PBEsol ΔSCF on r2SCAN+rVV10 geometries gives a Si atom (bonded to 2 F, and to 3 Ru of the surface) of intact adsorbed SiF2 on pristine Ru(0001) (coverage 0.99 × 10¹⁴ cm⁻²) (remark: its lab check passed, but had no case like this) a Si 2p3/2 core-level binding energy relative to E_F (calibrated against one experimental peak) of 100.41 eV.
r2SCAN+rVV10 gives bis(ethylcyclopentadienyl)ruthenium adsorbed on a full inhibitor layer of CF3COOH (bound by CF3COOH + OH* → C2O2F3* + H2O; 3.4 per nm²) on amorphous SiO2 with 4.1 OH per 100 Å² of surface (cell footprint 1.45 nm²) (remark: not checked against measurements; crowded by its periodic images; one patch of a glass that a learned potential made; the slab has a lower form) a ΔE_ads for the molecularly adsorbed state (negative = stable) of -0.72 eV.
TASK on r2SCAN geometries predicts that 3C-SiC (F-43m) at a substitutional As doping level of 4.5×10²⁰/cm³ (0.926% of C sites) (periodic dopants in the neutral charge state, lattice vectors of the r2SCAN-relaxed undoped host, spin-orbit effects omitted) (remark: not checked against measurements) has a doped-to-undoped band velocity ratio at the Fermi surface, corrected for supercell band folding of 1, an unfolded spectral weight at the Fermi level of 88 %, a site-projected band weight on As (Fermi surface) of 1.4 % and a replaced-atom character of the undoped band at the Fermi surface of 0.3 %.
hybrid DFT (HSE06) predicts that the Ti interstitial (Ti_i) in 4H-silicon carbide [P6_3mc, hexagonal] (lowest-energy configuration for each charge state) (remark: not checked against measurements) has a minimum principal component of the elastic dipole tensor, charge state +2, Fermi level at the valence band maximum (positive for expansion) of 7.9 eV, a middle eigenvalue of the elastic dipole tensor, charge state +2, E_F at the valence band maximum (positive for lattice expansion) of 22.6 eV and a most positive principal value of the elastic dipole tensor for charge state +2, Fermi level pinned at the VBM (positive for an expansive defect) of 22.6 eV.